Simulation summary

[HSE] spinel cadmium indate: calculated band gap E_g = 2.54 eV
[HSEsol] trigonal K₂ThBr₆ [P3̄1m, No. 162], +1% uniaxial strain along [11-20]: calculated band gap E_g = 5.55 eV
[TASK] rhombohedral Hf₂CrMn₃ [R3̄m, No. 166]: calculated band gap E_g = 0.00 eV
[LDA] tetragonal Zr₂RuZn [P4/mmm, No. 123], on the lattice of Ti2RuZn: calculated band gap E_g = 0.00 eV
[HISS] orthorhombic Al₂Sn₂Se₃S [Fmm2, No. 42], -4.5% uniaxial strain along [010]: calculated band gap E_g = 0.00 eV
[r²SCAN] rhombohedral Mg₅SSeTe₃ [R3m, No. 160], -0.8% uniaxial strain along [0001]: calculated band gap E_g = 2.34 eV
[r2SCAN+rVV10] rhombohedral aluminum monotelluride (AlTe) [R3m, No. 160]: calculated band gap E_g = 1.12 eV
[HSE] hexagonal YCuSn [P6₃mc, No. 186]: calculated band gap E_g = 0.00 eV
[BEEF-vdW] monoclinic In₂Al₂N₃Sb [Cm, No. 8]: calculated band gap E_g = 0.00 eV
[r2SCAN+D3(BJ)-ATM] tetragonal Na₂AgPO₄ [I4̄2m, No. 121]: calculated band gap E_g = 2.14 eV
[HSE] GeO [P63mc]: calculated band gap E_g = 2.17 eV
[HISS] trigonal Ca₂Zn₄S₅Se [P3m1, No. 156]: calculated band gap E_g = 2.78 eV